Computed values

With r²SCAN+rVV10, we obtain for the band of the Si-O stretch of OH bonded to Si (one mode per cell) at the reacting site after the step Zr-O-H* + Hf(NMe2)4 → Zr-O-Hf(NMe2)3* + HNMe2 (earlier: ZrCl4 binds at O-H and loses Cl as HCl, then H2O replaces the grafted group's Cl with OH, releasing HCl (three times)) on hydroxylated (101) face of α-cristobalite SiO<sub>2</sub> with 4.9 OH nm⁻² present as single silanols (1.6 nm² supercell) (remark: the product may have lower forms) a mean length of the stretching bonds of 1.604 Å, a Cartesian force constant between the bond's two atoms (along the bond) of 29.2 eV/Å² and a share of the named motion in the band of 59 %.
Calculations on the band of the O-H stretch of hydrogen-bonded OH bonded to two Hf (3 modes per cell) at the reacting site before the step O-H* + TiCl4 → O-TiCl3* + HCl on hydroxylated (-111) surface of monoclinic HfO<sub>2</sub> with 2.3 terminal OH/nm² and 2.3 bridging OH/nm² (1.3 nm² supercell) with rev-vdW-DF2 yield a mean length of the stretching bonds of 1.012 Å.
Calculations on the band of the symmetric N-H stretch of weakly hydrogen-bonded NH2 bonded to Hf and Si (one mode per cell) at the reacting site before the step N-HfCl2(NH2)* + NH3 → N-HfCl(NH2)2* + HCl (earlier: HfCl4 binds at N-H and loses Cl as HCl, then NH3 replaces the grafted group's Cl with NH2, releasing HCl) on β-Si3N4(0001) with 6.0 NH2 and 6.0 NH per nm² (1.5 nm² cell) with rev-vdW-DF2 yield a mean length of the stretching bonds of 1.022 Å.